Calculated properties

Calculations on cubic perovskite YAlO₃ (space group Pm3̄m) (at p = 10 GPa) with GW (G₀W₀@PBE) yield a calculated E_g^dir of 5.348 eV.
With PBE, we obtain for BaSrCuO₃ (space group C2/m) (C2/m-type order, 56% pairs of dissimilar atoms) a formation energy from the elements of -2.01 eV per atom.